{"formula": "Y2CuZn2(0 0 1) surface", "sg": "C2/m", "case": "Zn termination above Cu", "xc": "DFT-r2SCAN", "direction-averaged surface stress (tensile positive) [N/m]": 0.8}
{"formula": "Zr4NbGa3(1 0 1) surface", "sg": "I4/mcm", "case": "Zr termination above Ga", "xc": "DFT-r2SCAN", "direction-averaged surface stress (tensile positive) [N/m]": 1.1}
{"formula": "YAgSe2(0 0 1) surface", "sg": "P212121", "case": "Se termination above YAg, Se and Se", "xc": "DFT-r2SCAN", "direction-averaged surface stress (tensile positive) [N/m]": 0.3}
{"formula": "TbAl4(0 0 1) surface", "sg": "Imma", "case": "a half-occupied layer of Al termination above TbAl", "xc": "DFT-r2SCAN", "direction-averaged surface stress (tensile positive) [N/m]": 0.0}
{"formula": "Li3Au(1 1 1) surface", "sg": "Fm-3m", "case": "a half-occupied layer of Li termination above Li and Au", "xc": "DFT-r2SCAN", "direction-averaged surface stress (tensile positive) [N/m]": 0.7}
{"formula": "C6H7BrN2O3Pb(1 0 0) surface", "sg": "P21/c", "case": "Br termination above H", "xc": "r2SCAN+rVV10", "direction-averaged surface stress (tensile positive) [N/m]": 0.1}
{"formula": "La5Ir2O12", "sg": "C2/m", "case": "(11-2) surface, ending in O over IrO4", "xc": "DFT-r2SCAN", "direction-averaged surface stress (tensile positive) [N/m]": 1.0}
{"formula": "Zr3Fe(0 0 1) surface", "sg": "C2/m", "case": "Zr termination above Fe", "xc": "DFT-r2SCAN", "direction-averaged surface stress (tensile positive) [N/m]": 1.1}
{"formula": "DyAsTe(1 0 1) surface", "sg": "Pnma", "case": "DyTe termination above Te", "xc": "DFT-r2SCAN", "remark": "4f levels left out", "direction-averaged surface stress (tensile positive) [N/m]": 0.7}
{"formula": "Y2Co(2 0 -1) surface", "sg": "C2/m", "case": "Y termination above Y and Co", "xc": "DFT-r2SCAN", "direction-averaged surface stress (tensile positive) [N/m]": 0.6}
{"formula": "RhSi", "sg": "P21/c", "case": "(010) surface, ending in RhSi over RhSi", "xc": "DFT-r2SCAN", "direction-averaged surface stress (tensile positive) [N/m]": 2.9}
{"formula": "MnCo3Ga2", "sg": "P-3m1", "case": "(0001) surface, ending in half a plane of Ga over Co and Ga", "xc": "DFT-r2SCAN", "direction-averaged surface stress (tensile positive) [N/m]": 0.7}
{"formula": "TaMoO4(0 1 0) surface", "sg": "Cmmm", "case": "O termination above TaMoO2", "xc": "r2SCAN+U", "direction-averaged surface stress (tensile positive) [N/m]": 0.6}
{"formula": "Ti2Cu3(1 0 0) surface", "sg": "P4/nmm", "case": "Ti2Cu3 termination above Ti2Cu3", "xc": "DFT-r2SCAN", "direction-averaged surface stress (tensile positive) [N/m]": 1.8}
{"formula": "YAgBi2(0 0 1) surface", "sg": "P4/nmm", "case": "a half-occupied layer of Bi termination above Y", "xc": "r2SCAN+rVV10", "direction-averaged surface stress (tensile positive) [N/m]": 1.2}
{"formula": "SrCa2Ag(1 0 0) surface", "sg": "Cmcm", "case": "SrCa2Ag termination above SrCa2Ag", "xc": "DFT-r2SCAN", "direction-averaged surface stress (tensile positive) [N/m]": 0.6}